Simulation summary

With DD-RSH-CAM, we obtain for a potassium-on-aluminum substitution (K$_{Al}$) in YAG (YAG) (on the 16a site with 6 O neighbours at a mean 1.92 Å) (remark: a lower state may be missing) an emission width at 300 K (electron capture at charge -1) of 0.79 eV.
With DD-RSH-CAM, we obtain for a boron-on-indium substitution (B$_{In}$) in ordered In$_{0.125}$Al$_{0.875}$N [Cm] (an ordered alloy) an emission width at 300 K (electron capture at charge +1) of 0.74 eV.
Calculations on a copper-on-lithium substitution (Cu$_{Li}$) in LiNbO3-type lithium tantalate with DD-RSH-CAM (remark: this method missed its lab check on levels) yield an emission width at 300 K (electron capture at charge +2) of 0.79 eV.
With DD-RSH-CAM, we obtain for Pb on Al's site in Al7BN8 [Cm] (an ordered alloy, on the 4b site with 4 N neighbours at a mean 1.90 Å) (remark: this method missed its lab check on levels) an emission width at 300 K (hole capture at charge 0) of 0.66 eV.